Computed values

We ran transition-state theory on r2SCAN+rVV10 on the reaction Mn(iPr-amd)2 → Mn(iPr-amd)* + iPr-amd* (Mn(iPr-amd)2 = bis(N,N'-diisopropylacetamidinato)manganese) at a full inhibitor layer of aniline (bound by aniline → C6H6N* + ½ H2; 4.5 per nm²), less one molecule per cell, on pristine TiN(100) (in-plane cell area 1.78 nm², pressure of the gas 10 Pa) (remark: not checked against measurements; a surface atom is drawn up, over an unknown barrier; from a constrained structure, not a true saddle; the top may be a constrained point on the way into the layer; with estimated vibrations) and found that its log10 of the prefactor of the reaction from the adsorbed state in s⁻¹ (250 °C) is 12.1 and its log10 of the rate constant of the reaction from the adsorbed state in s⁻¹ (250 °C) is -31.8.
We ran r2SCAN+rVV10 on the reaction O-H* + TiCl4 → O-TiCl3* + HCl at a full inhibitor layer of acetylacetone (enol) (bound by Hacac + OH* → C5H7O2* + H2O; 2.0 per nm²), less one molecule per cell, on amorphous TiO2 with 4.1 OH per nm² (1.46 nm² cell) (remark: one patch of a glass that a learned potential made) and found that its Bader charge of the reacting Ti atom at the transition state is 2.12 e and its Bader charge of the reacting Cl atom at the transition state is -0.58 e.